Computed values

Compound  Symmetry  Method  Result
ordered InSb<sub>0.25</sub>P<sub>0.75</sub>  #121  the study of doping limits (r2SCAN+rVV10, against HSE06's band edges)  p-type doping limit relative to the valence band maximum -0.41 eV; n-type Fermi-level pinning position below the conduction band edge -0.84 eV
ordered Ba<sub>0.5</sub>Sr<sub>0.5</sub>Ge<sub>0.5</sub>Si<sub>1.5</sub>  #62  the study of doping limits (r2SCAN, against HSE06's band edges)  p-type doping limit relative to the valence band maximum -0.28 eV; n-type Fermi-level pinning position below the conduction band edge -0.52 eV
alpha-GeTe  R3m  the study of doping limits (r2SCAN+rVV10, against HSE06's band edges)  p-type doping limit relative to the valence band maximum -0.44 eV; n-type Fermi-level pinning position below the conduction band edge 0.66 eV
Sr<sub>2</sub>Ga<sub>2</sub>Ge<sub>2</sub>O  #194  the study of doping limits (r2SCAN+rVV10, against HSE06's band edges)  p-type doping limit relative to the valence band maximum 0.02 eV; n-type Fermi-level pinning position below the conduction band edge -0.17 eV
ordered Ga<sub>0.75</sub>Al<sub>0.25</sub>Te  #156  the study of doping limits (r2SCAN+rVV10, against HSE06's band edges)  p-type doping limit relative to the valence band maximum -0.54 eV
zircon-type NbBO<sub>4</sub>  -  the study of doping limits (r2SCAN, against HSE06's band edges)  p-type doping limit relative to the valence band maximum 0.99 eV; n-type Fermi-level pinning position below the conduction band edge -0.73 eV
Li<sub>2</sub>Cd<sub>2</sub>S<sub>3</sub>  #166  the study of doping limits (r2SCAN, against HSE06's band edges)  p-type doping limit relative to the valence band maximum 0.49 eV; n-type Fermi-level pinning position below the conduction band edge 0.75 eV; minimum of the electron and hole doping limits 0.49 eV
Ca<sub>3</sub>CdO<sub>4</sub>  #221  the study of doping limits (r2SCAN, against HSE06's band edges)  p-type doping limit relative to the valence band maximum -0.22 eV; n-type Fermi-level pinning position below the conduction band edge -0.24 eV
GeS  P21/m  the study of doping limits (r2SCAN+rVV10, against HSE06's band edges)  p-type doping limit relative to the valence band maximum -0.57 eV; n-type Fermi-level pinning position below the conduction band edge 0.63 eV
Mg<sub>11</sub>ZnSe<sub>12</sub>  #156  the study of doping limits (r2SCAN+rVV10, against HSE06's band edges)  p-type doping limit relative to the valence band maximum 0.42 eV; n-type Fermi-level pinning position below the conduction band edge 1.00 eV; minimum of the electron and hole doping limits 0.42 eV
Nb2Se9  P-1  the study of doping limits (r2SCAN+rVV10, against HSE06's band edges)  p-type doping limit relative to the valence band maximum -0.04 eV
Sr<sub>3</sub>ONF  #44  the study of doping limits (r2SCAN, against HSE06's band edges)  p-type doping limit relative to the valence band maximum 0.94 eV; minimum of the electron and hole doping limits 0.94 eV